Formula & Space group & Case & Method & Remark & Result \\
\hline
monoclinic HfO2 & P21/c & Sc on Hf's site next to Sc on Hf's site, charge -1, spin 1/2, about C1 symmetry, nucleus: Sc with 7 O at 2.06 to 2.33 Å, part of the defect, 2.17 Å from the atom with the most spin & HSE06 hybrid DFT & not checked against measurements; this charge is never the stable one & quadrupole coupling eQVzz/h of ⁴⁵Sc -11.3 MHz; field-gradient asymmetry η 0.13 \\
w-aluminium nitride & - & vacancy–Sc defect pair (V(Al)–Sc(Al)), charge 0, spin 3/2, about Cs symmetry, nucleus: Sc with 4 N at 2.00 to 2.11 Å, part of the defect, 4.44 Å from the atom with the most spin & r²SCAN on HSE06 geometries & not checked against measurements & quadrupole coupling eQVzz/h of ⁴⁵Sc -18.6 MHz \\
4H-carborundum & - & Sc–F defect pair (Sc(Si)–F(C)), 4H polytype, charge -1, spin 1/2, on the hexagonal site of Si and the quasi-cubic site of C, about Cs symmetry, nucleus: Sc with 1 F at 2.02 Å and 3 C at 2.13 to 2.17 Å, part of the defect and with the most spin & PBEsol on HSE06 geometries & not checked against measurements & quadrupole coupling eQVzz/h of ⁴⁵Sc 11.6 MHz \\
monoclinic zirconium(IV) oxide & - & vacancy–Sc defect pair (V(O)–Sc(Zr)), charge 0, spin 1/2, on the O site with 3 Zr at a mean 2.09 Å, about C1 symmetry, nucleus: Sc with 6 O at 2.06 to 2.22 Å, part of the defect, 4.16 Å from the atom with the most spin & PBEsol on HSE06 geometries & not checked against measurements & quadrupole coupling eQVzz/h of ⁴⁵Sc -28.0 MHz \\